formula; symmetry; case; functional; remark; ionization energy [eV]
GeSb2Te4; R3m, no. 160; 2D sheet, 1 ML; vdW-DF-cx; doubtful; 5.2
KCl; -; (110) film, about 9 Å thick, with Na for the outermost K; r²SCAN; -; 6.6
Si3CSn2; Imm2, no. 44; (100) slab, 11.2 Å slab; AM05; -; 4.5
scandium indium telluride (ScIn3Te4); -; slab model of the (100) surface, ~8 Å thick; HSE; -; 5.3